Calculated properties

- HfZrO4 [Pc], vacancy of O next to a vacancy of O, an ordered alloy, in its lowest form at each charge: HSE06 hybrid DFT (remark: the pair may not be bound; an unsure charge correction; its two charges lie on unlike sites or axes; not checked against measurements) pressure dependence of the (+4/+2) level above E$_V$, d(E$_T$ − E$_V$)/dP -6 meV/GPa, pressure coefficient of the energy separation from the (+4/+2) level up to the CBM 16 meV/GPa
- rhombohedral LaAlO3 [R-3c], vacancy of La next to a vacancy of O, in its lowest form at each charge: HSE06 hybrid DFT (remark: rough, as the host's stress is far from linear; depends on the cell's size; one charge is only metastable; not checked against measurements) pressure dependence of the (+1/0) level above E$_V$, d(E$_T$ − E$_V$)/dP -21 meV/GPa, pressure coefficient of the energy separation from the (+1/0) level up to the CBM 12 meV/GPa
- rock-salt MgO, Nb atom occupying a Mg lattice site, ground-state structure at each charge state q: HSE06 hybrid DFT (remark: an unsure charge correction; not checked against measurements) pressure dependence of the (+3/+2) level above E$_V$, d(E$_T$ − E$_V$)/dP -23 meV/GPa, pressure coefficient of the energy separation from the (+3/+2) level up to the CBM 87 meV/GPa
- alpha-quartz GeO$_2$ [#152], Ge vacancy, ground-state structure at each charge state q: HSE06 hybrid DFT (remark: depends on the cell's size; not checked against measurements) pressure dependence of the (0/-2) level above E$_V$, d(E$_T$ − E$_V$)/dP -88 meV/GPa, pressure coefficient of the energy separation from the (0/-2) level up to the CBM 144 meV/GPa
- α-quartz SiO2 [P3221], Be on Si's site, in its lowest form at each charge: HSE06 hybrid DFT (remark: the spin is unsure; depends on the cell's size; not checked against measurements) pressure dependence of the (0/-1) level above E$_V$, d(E$_T$ − E$_V$)/dP -20 meV/GPa, pressure coefficient of the energy separation from the (0/-1) level up to the CBM 125 meV/GPa